r2SCAN gives H on Sb's site in zinc-blende GaSb [F-43m] (neutral, H relaxed off the site, like an interstitial beside a vacancy) an interatomic distance between H and the closest of the gallium atoms neighboring it or its unrelaxed position of 1.57 Å, a length of each of the 2nd through 3rd shortest H–Ga contacts, counting neighbors of H and of its unrelaxed position of 2.88 Å, a H–Sb distance for the 2 nearest Sb atoms among the neighbors of H and of its initial site of 3.47 Å and a H–Ga distance (4th nearest Ga among the neighbors of H and of its original site) of 3.50 Å.